First-principles data

Within DFT (r2SCAN), monoclinic Sm2Mo2C3 (space group C2/m, #12) is found to have a modulus of elasticity in shear of 71.0 GPa, a tensile modulus of 185 GPa, a Poisson coefficient of 0.31, a crystallographic density Dx of 8.04 g cm⁻³, a bulk modulus of elasticity of 158 GPa and a universal anisotropy index A^U of 0.39. rhombohedral K2Zr3OF12 (space group R-3m, #166) was studied in DFT (r2SCAN), where its modulus of elasticity in shear equals 37.8 GPa, its tensile modulus equals 94.6 GPa, its Poisson coefficient equals 0.25, its crystallographic density Dx equals 4.03 g cm⁻³, its bulk modulus of elasticity equals 55.6 GPa and its universal anisotropy index A^U equals 1.1. Within DFT (r2SCAN), hexagonal LaNi3Zn2 (space group P6/mmm, #191) is found to have a modulus of elasticity in shear of 57.1 GPa, a tensile modulus of 148 GPa, a Poisson coefficient of 0.30, a crystallographic density Dx of 8.10 g cm⁻³, a bulk modulus of elasticity of 121 GPa and a universal anisotropy index A^U of 0.04. monoclinic Hg2Br3F (space group C2/m, #12) was studied in r²SCAN+rVV10, where its modulus of elasticity in shear equals 5.1 GPa, its tensile modulus equals 13.1 GPa, its Poisson coefficient equals 0.29, its crystallographic density Dx equals 6.18 g cm⁻³, its bulk modulus of elasticity equals 7.9 GPa and its universal anisotropy index A^U equals 2.2. Within DFT (r2SCAN), tetragonal BaPtN (space group P42/mmc, #131) is found to have a modulus of elasticity in shear of 43.4 GPa, a tensile modulus of 114 GPa, a Poisson coefficient of 0.31, a crystallographic density Dx of 9.14 g cm⁻³, a bulk modulus of elasticity of 95.8 GPa and a universal anisotropy index A^U of 1.5. Within DFT (r2SCAN), triclinic BaGa2GeS6 (space group P1, #1) is found to have a modulus of elasticity in shear of 18.4 GPa, a tensile modulus of 47.0 GPa, a Poisson coefficient of 0.28, a crystallographic density Dx of 3.80 g cm⁻³, a bulk modulus of elasticity of 35.0 GPa and a universal anisotropy index A^U of 1.5. In the lab, BaGa2GeS6 (trigonal, R3) shows a density of 3.902 g/cm³ (calculated from lattice parameters, X-ray). AuCu3-type ScPd3 was studied in DFT (r2SCAN), where its modulus of elasticity in shear equals 57.7 GPa, its tensile modulus equals 155 GPa, its Poisson coefficient equals 0.34, its crystallographic density Dx equals 9.64 g cm⁻³, its bulk modulus of elasticity equals 159 GPa and its universal anisotropy index A^U equals 1.5. Ti6Sn2Sb (space group P-62m) was studied in DFT (r2SCAN), where its modulus of elasticity in shear equals 43.7 GPa, its tensile modulus equals 117 GPa, its Poisson coefficient equals 0.34, its crystallographic density Dx equals 6.28 g cm⁻³, its bulk modulus of elasticity equals 117 GPa and its universal anisotropy index A^U equals 0.39.